{"formula": "thermal ALD of Ru on Ru(10-11) using sequential pulses of Ru(acac)3, O3 and H2", "case": "doses: 10 Pa for 2 s then 100 Pa for 10 s then 100 Pa for 10 s, with 5 s purges, acac: acetylacetonate", "xc": "a mean-field microkinetic model on rev-vdW-DF2 (worse than guessing on published processes)", "remark": "this model missed its lab check; the precursor already loosens a ligand as it lands; the model has no sink for the precursor's carbon, so any that stays limits growth; no sign that the precursor is stable; saturation is unsure, as dense layers rebuild the surface; the precursor may go on decomposing, so the real window may end far lower; the film may be impure", "high-temperature end of the ALD window for a scan from 50 to 400 °C [°C]": 400}